DFT results

compound	symmetry	case	method	remark	result
In2PAs	F-43m	-2.4% biaxial strain in the (001) plane, other dimensions held	GFN1-xTB (tight binding)	-	strain energy 13.38 meV atom⁻¹; half-trace of the in-plane stress tensor (compression negative) -3.438 GPa
monoclinic HfPtS2Se2	Pm, No. 6	under +3% shear between [010] and [100]	r2SCAN+rVV10	-	strain energy 0.636 meV atom⁻¹; shear stress component 0.305 GPa
rhombohedral ordered Ge0.75Si0.25	R3m, No. 160	(10-10) biaxial strain, ε∥ = -3%, ε⊥ = 0	PET-OMAD-S (machine-learned potential)	-	strain energy 22.55 meV atom⁻¹; half-trace of the in-plane stress tensor (compression negative) -5.885 GPa
orthorhombic vanadium(V) oxide arsenate	Pmn21, No. 31	under biaxial strain of -0.75% in the (001) plane	PBE+D3(BJ)	-	strain energy 0.426 meV atom⁻¹; half-trace of the in-plane stress tensor (compression negative) -0.454 GPa
rhombohedral Bi2AlFeO6	R3, No. 146	uniaxial strain ε = -1.5% along [0001]	MACE-MPA-0 (machine-learned potential)	not the ground state	strain energy 1.349 meV atom⁻¹; uniaxial tensile stress (negative in compression) -2.327 GPa
trigonal ordered Si0.5Ge0.5	P3m1, No. 156	under +1.5% shear between [1-100] and [0001]	PET-OMAD-S (machine-learned potential)	-	strain energy 0.626 meV atom⁻¹; shear stress component 0.617 GPa
InGa5Te5Se	-	2D sheet, biaxial strain ε∥ = +0.75%	DFT (PBE)	-	strain energy 0.582 meV atom⁻¹; mean normal membrane stress (tension positive) 0.373 N/m
cubic aluminium nitride	F-43m, No. 216	uniaxial strain ε = +0.8% along [111]	DFT (PBE)	-	strain energy 0.847 meV atom⁻¹; uniaxial tensile stress (negative in compression) 3.238 GPa
cubic thallium monoiodide	Fm-3m, No. 225	under biaxial strain of +1% in the (001) plane	WC	-	strain energy 1.505 meV atom⁻¹; half-trace of the in-plane stress tensor (compression negative) 0.575 GPa
monoclinic ordered Ga0.75Al0.25N	Cm, No. 8	uniaxial strain ε = +1.2% along [001]	PET-OMAD-S (machine-learned potential)	-	strain energy 1.398 meV atom⁻¹; uniaxial tensile stress (negative in compression) 3.360 GPa
Ta3Nb3CN5	Cm	+1.6% biaxial strain in the (001) plane	MACE-MPA-0 (machine-learned potential)	-	strain energy 10.05 meV atom⁻¹; half-trace of the in-plane stress tensor (compression negative) 8.962 GPa
monoclinic ordered Na0.5Li0.5AlO2	C2/m, No. 12	under +1.2% shear between [001] and [010]	DFT (PBEsol)	-	strain energy 0.536 meV atom⁻¹; shear stress component 1.624 GPa